First-principles data

| Crystal | System | Functional | Remark | Result |
|---|---|---|---|---|
| bare Ru(0001) | reaction Hf(NMe2)4 → C8H23HfN4* + H* (by C-H scission; Hf(NMe2)4 = tetrakis(dimethylamido)hafnium) at a full inhibitor layer of 2,2,6,6-tetramethyl-3,5-heptanedione (enol) (bound by Hthd → C11H19O2* + ½ H2; 1.9 per nm²), 1.57 nm² cell, gas at 10 Pa | transition-state theory on optB88-vdW//r2SCAN+rVV10 | not checked against measurements; a product has no bond to the surface, and might desorb; assumes that the H is carried off; with estimated vibrations | log10 of the site-normalised net rate (s⁻¹) at 150 °C, parallel reactions not considered -14.3; log10 of the site-normalised net rate (s⁻¹) at 250 °C, parallel reactions not considered -12.8; log10 of the site-normalised net rate (s⁻¹) at 350 °C, parallel reactions not considered -11.8 |
| bare tungsten(110) | reaction Hf(MeCp)2Me(OMe) → C14H19HfO* + H* (by C-H scission; Hf(MeCp)2Me(OMe) = methoxo(methyl)bis(methylcyclopentadienyl)hafnium) at a full inhibitor layer of bis(dimethylamino)dimethylsilane (bound by SiMe2(NMe2)2 → SiC4H12N* + C2H6N*; 1.3 per nm²), 1.48 nm² slab cell, gas phase at 10 Pa | transition-state theory on optB88-vdW//r2SCAN+rVV10 | not checked against measurements; assumes that the H is carried off; the inhibitors move aside, over an unknown barrier; with estimated vibrations | log10 of the site-normalised net rate (s⁻¹) at 150 °C, parallel reactions not considered -7.4; log10 of the site-normalised net rate (s⁻¹) at 250 °C, parallel reactions not considered -6.8; log10 of the site-normalised net rate (s⁻¹) at 350 °C, parallel reactions not considered -6.4 |
| amorphous HfO2 with 6.7 OH/nm² | reaction O-H* + Hf(MeCp)2Me(OMe) → O-Hf(MeCp)2(OMe)* + CH4 (Hf(MeCp)2Me(OMe) = methoxo(methyl)bis(methylcyclopentadienyl)hafnium) at a full inhibitor layer of trimethoxy(propyl)silane (bound by Si(nPr)(OMe)3 + H* → SiC5H13O2* + CH4O; 2.5 per nm²), 1.19 nm² slab cell, gas phase at 10 Pa | transition-state theory on ωB97M-V//r2SCAN+rVV10 | not checked against measurements; from a constrained structure, not a true saddle; one patch of a glass that a learned potential made; the final products' energy is unknown; with estimated vibrations | log10 of the site-normalised net rate (s⁻¹) at 150 °C, parallel reactions not considered -54.0; log10 of the site-normalised net rate (s⁻¹) at 250 °C, parallel reactions not considered -44.6; log10 of the site-normalised net rate (s⁻¹) at 350 °C, parallel reactions not considered -38.2 |
| methylated amorphous SiO2 (a model of SiOCH), with 2.8 Si-CH3 and 1.4 OH per nm², carrying the product of Ru(chd)(CO)3 → Ru(chd)(CO)2* + CO | reaction Ru(chd)(CO)2* + H2 → Ru(chd)(CO)2(H2) (which leaves the surface), 1.45 nm² cell, gas at 10 Pa | transition-state theory on rev-vdW-DF2//r2SCAN+rVV10 | not checked against measurements; one patch of a glass that a learned potential made; the slab may have a lower form | log10 of the site-normalised net rate (s⁻¹) at 150 °C, parallel reactions not considered 1.2; log10 of the site-normalised net rate (s⁻¹) at 250 °C, parallel reactions not considered 1.9; log10 of the site-normalised net rate (s⁻¹) at 350 °C, parallel reactions not considered 2.4; log10 of the site-normalised net rate (s⁻¹) at 450 °C, parallel reactions not considered 2.7 |
| amorphous Al2O3 with 7.2 OH/nm² | reaction [C4H9O3P]H* + MoOCl4 → [C4H9O3P]MoOCl3* + HCl at a full inhibitor layer of butylphosphonic acid (bound by BuPO3H2 + OH* → PC4H10O3* + H2O; 5.4 per nm²), 1.11 nm² slab cell, gas phase at 10 Pa | transition-state theory on rev-vdW-DF2//r2SCAN+rVV10 | not checked against measurements; a chelated product may be lower; from a constrained structure, not a true saddle; one patch of a glass that a learned potential made; other bonds change too; the reference layer relaxed to a lower form; the slab has a lower form; the true top may be higher; with estimated vibrations | log10 of the site-normalised net rate (s⁻¹) at 250 °C, parallel reactions not considered -9.9; log10 of the site-normalised net rate (s⁻¹) at 400 °C, parallel reactions not considered -7.8; log10 of the site-normalised net rate (s⁻¹) at 550 °C, parallel reactions not considered -6.4 |
| bare TiN(100) | reaction Mo(PhEt)2 → Mo(PhEt)* + PhEt* (Mo(PhEt)2 = bis(ethylbenzene)molybdenum) at a full inhibitor layer of acetylacetone (enol) (bound by Hacac → C5H7O2* + ½ H2; 3.4 per nm²), 1.78 nm² cell, gas at 10 Pa | transition-state theory on r2SCAN+rVV10 | not checked against measurements; a surface atom is drawn up, over an unknown barrier; from a constrained structure, not a true saddle; the final products' energy is unknown; with estimated vibrations | log10 of the site-normalised net rate (s⁻¹) at 150 °C, parallel reactions not considered -88.0; log10 of the site-normalised net rate (s⁻¹) at 250 °C, parallel reactions not considered -71.5; log10 of the site-normalised net rate (s⁻¹) at 350 °C, parallel reactions not considered -60.3 |
| amorphous WO3 with 4.1 OH per nm² (a model of tungsten's native oxide) | reaction Hf(NMe2)4 → HfC8H24N4(H2)* (in which the surface's O-H bond parts, with what it took from the surface in brackets; Hf(NMe2)4 = tetrakis(dimethylamido)hafnium) at a full inhibitor layer of (dimethylamino)trimethylsilane (bound by SiMe3(NMe2) + H* → SiC3H9* + C2H7N; 2.7 per nm²), 1.46 nm² cell, gas at 10 Pa | transition-state theory on rev-vdW-DF2//r2SCAN+rVV10 | not checked against measurements; a higher saddle may lie on the way; from a constrained structure, not a true saddle; one patch of a glass that a learned potential made; the product can fall back, so it assumes a further step that takes 1 s; with estimated vibrations | log10 of the site-normalised net rate (s⁻¹) at 150 °C, parallel reactions not considered -42.4; log10 of the site-normalised net rate (s⁻¹) at 250 °C, parallel reactions not considered -37.9; log10 of the site-normalised net rate (s⁻¹) at 350 °C, parallel reactions not considered -34.8 |
| amorphous Si3N4 with 4.3 NH2 and 4.3 NH per nm², carrying the product of Ru(tmm)(CO)3 → Ru(tmm)(CO)2* + CO | reaction Ru(tmm)(CO)2* + H2 → Ru(tmm)(CO)2(H2) (which leaves the surface), 1.16 nm² slab cell, gas phase at 10 Pa | transition-state theory on HSE06-D3(BJ)//r2SCAN+rVV10 | not checked against measurements; a higher saddle may lie on the way; its edge-sharing tetrahedra may be unusually reactive; one patch of a glass that a learned potential made; the slab has a lower form | log10 of the site-normalised net rate (s⁻¹) at 150 °C, parallel reactions not considered -7.3; log10 of the site-normalised net rate (s⁻¹) at 250 °C, parallel reactions not considered -5.0; log10 of the site-normalised net rate (s⁻¹) at 350 °C, parallel reactions not considered -3.5; log10 of the site-normalised net rate (s⁻¹) at 450 °C, parallel reactions not considered -2.3 |
| bare molybdenum(110) | reaction [C5H4N]* + Mo(NtBu)2(NMe2)2 → NMe2* + [C5H4N]Mo(NtBu)2(NMe2)* (Mo(NtBu)2(NMe2)2 = bis(tert-butylimido)bis(dimethylamido)molybdenum) at a full inhibitor layer of pyridine (bound by pyridine → C5H4N* + ½ H2; 4.6 per nm²), less one molecule per cell,, 1.54 nm² slab cell, gas phase at 10 Pa | transition-state theory on r2SCAN+rVV10 | not checked against measurements; from a constrained structure, not a true saddle; its electronic state is in doubt; the product can fall back, so it assumes a further step that takes 1 s; with estimated vibrations | log10 of the site-normalised net rate (s⁻¹) at 150 °C, parallel reactions not considered -29.9; log10 of the site-normalised net rate (s⁻¹) at 250 °C, parallel reactions not considered -27.9; log10 of the site-normalised net rate (s⁻¹) at 350 °C, parallel reactions not considered -26.5 |
| bare copper(111) | reaction [C4H9S]* + Zr(NMe2)4 → NMe2* + [C4H9S]Zr(NMe2)3* (Zr(NMe2)4 = tetrakis(dimethylamido)zirconium) at a full inhibitor layer of butanethiol (bound by BuSH → C4H9S* + ½ H2; 6.1 per nm²), 1.48 nm² slab cell, gas phase at 10 Pa | transition-state theory on r2SCAN+rVV10 | not checked against measurements; a higher saddle may lie on the way; a product has no bond to the surface, and might desorb; a surface atom is drawn up, over an unknown barrier; an inhibitor lifts off the surface, over an unknown barrier; from a constrained structure, not a true saddle; the product can fall back, so it assumes a further step that takes 1 s; with estimated vibrations | log10 of the site-normalised net rate (s⁻¹) at 150 °C, parallel reactions not considered -46.7; log10 of the site-normalised net rate (s⁻¹) at 250 °C, parallel reactions not considered -41.1; log10 of the site-normalised net rate (s⁻¹) at 350 °C, parallel reactions not considered -37.3 |
| model native oxide of Cu: Cu2O(100), bridging OH coverage 5.6 per nm² | reaction O-H* + RuCpEt(CO)2 → O-RuEt(CO)2* + CpH (RuCpEt(CO)2 = dicarbonyl(cyclopentadienyl)(ethyl)ruthenium), 1.43 nm² slab cell, gas phase at 10 Pa | transition-state theory on optB88-vdW//r2SCAN+rVV10 | r2SCAN+rVV10 missed its lab check on sticking probabilities; a higher saddle may lie on the way | log10 of the site-normalised net rate (s⁻¹) at 150 °C, parallel reactions not considered -7.7; log10 of the site-normalised net rate (s⁻¹) at 250 °C, parallel reactions not considered -6.6; log10 of the site-normalised net rate (s⁻¹) at 350 °C, parallel reactions not considered -5.8; log10 of the site-normalised net rate (s⁻¹) at 450 °C, parallel reactions not considered -5.2 |
| amorphous TiO2 with 4.1 OH/nm² | reaction [C6H6N]* + MoCl5 → Cl* + [C6H6N]MoCl4 at a full inhibitor layer of aniline (bound by aniline + OH* → C6H6N* + H2O; 2.7 per nm²), less one molecule per cell,, 1.46 nm² slab cell, gas phase at 10 Pa | transition-state theory on r2SCAN+rVV10 | not checked against measurements; from a constrained structure, not a true saddle; in the adsorbed product the ligand only bridges to the surface; one patch of a glass that a learned potential made; the products lie above the transition state; the separated products may be too high; with estimated vibrations | log10 of the site-normalised net rate (s⁻¹) at 250 °C, parallel reactions not considered 4.1; log10 of the site-normalised net rate (s⁻¹) at 400 °C, parallel reactions not considered 4.1; log10 of the site-normalised net rate (s⁻¹) at 550 °C, parallel reactions not considered 4.0 |
| AlN(0001) with 0.75 ML NH2 + 0.25 ML NH3 on the surface Al atoms | reaction N-H* + Ru(C6H6)(chd) → N-Ru(C6H6)(chd·H)* (Ru(C6H6)(chd) = (benzene)(1,3-cyclohexadiene)ruthenium), 1.00 nm² slab cell, gas phase at 10 Pa | transition-state theory on rev-vdW-DF2//r2SCAN+rVV10 | this method missed its lab check on sticking probabilities; a lower path may exist; includes a surface proton's move; the polar slab has an unscreened field; the product can fall back, so it assumes a further step that takes 1 s | log10 of the site-normalised net rate (s⁻¹) at 150 °C, parallel reactions not considered -26.8; log10 of the site-normalised net rate (s⁻¹) at 250 °C, parallel reactions not considered -24.6; log10 of the site-normalised net rate (s⁻¹) at 350 °C, parallel reactions not considered -23.1; log10 of the site-normalised net rate (s⁻¹) at 450 °C, parallel reactions not considered -22.0 |
| Si(100)-(2×1), with one OH and one H on each dimer, and every OH on the same side of the row | reaction BuSH → SBu* + H* (by S-H scission, opening one of the surface's Si-Si bonds; BuSH = butanethiol), 1.18 nm² cell, gas at 10 Pa | transition-state theory on HSE06-D3(BJ)//r2SCAN+rVV10 | r2SCAN+rVV10 missed its lab check on sticking probabilities; the product can fall back, so it assumes a further step that takes 1 s; with estimated vibrations | log10 of the site-normalised net rate (s⁻¹) at 150 °C, parallel reactions not considered -13.1; log10 of the site-normalised net rate (s⁻¹) at 250 °C, parallel reactions not considered -11.3; log10 of the site-normalised net rate (s⁻¹) at 350 °C, parallel reactions not considered -11.7; log10 of the site-normalised net rate (s⁻¹) at 450 °C, parallel reactions not considered -12.1 |
| amorphous Ta2O5 with 4.7 OH/nm² | reaction O-H* + RuCp2 → O-Ru(C5H5)* + CpH (RuCp2 = bis(cyclopentadienyl)ruthenium), 1.27 nm² slab cell, gas phase at 10 Pa | transition-state theory on optB88-vdW//r2SCAN+rVV10 | r2SCAN+rVV10 missed its lab check on sticking probabilities; one patch of a glass that a learned potential made; the slab has a lower form | log10 of the site-normalised net rate (s⁻¹) at 150 °C, parallel reactions not considered -8.1; log10 of the site-normalised net rate (s⁻¹) at 250 °C, parallel reactions not considered -5.2; log10 of the site-normalised net rate (s⁻¹) at 350 °C, parallel reactions not considered -3.6; log10 of the site-normalised net rate (s⁻¹) at 450 °C, parallel reactions not considered -2.6 |